Simulation summary

* O vacancy in amorphous Al2O3 stack with W(110) electrodes, site coordinated to 1 Al and 3 W, 1.4 Å from the electrode's surface plane at interface 1, 8.8×10¹³ cm⁻²: r2SCAN (remark: one site in one model) shortest distance across the vacancy, W-W 2.82 Å